{"compound": "intermetallic Ta₃W₂Mo", "space_group": "No. 123", "method": "vdW-DF-cx", "remark": "doubtful: it includes the strain energy of another functional's geometry", "formation energy per atom [eV atom⁻¹]": -0.13}
{"compound": "intermetallic TiNb₂", "space_group": "No. 63", "system": "(001) slab, t_film = 7.1 Å", "method": "SevenNet-0 (machine-learned potential)", "specific surface energy [J m⁻²]": 2.12}
{"compound": "rhodium aluminum boride Rh₆Al₂B", "space_group": "No. 225", "method": "DFT (PBEsol)", "D(E) averaged from about 0.2 eV below to about 0.2 eV above E_F [states/eV per atom]": 0.702, "G_H [GPa]": 101.8, "aggregate Young's modulus Y (VRH) [GPa]": 267.7, "C11 [GPa]": 345.1, "C12 [GPa]": 188.4, "C44 [GPa]": 121.3}
{"compound": "Pb6Sn2Se7Te", "space_group": "Pm", "method": "r2SCAN meta-GGA", "lattice constant a [angstrom]": 10.71, "b lattice parameter [angstrom]": 4.371, "c-axis lattice parameter [angstrom]": 10.82}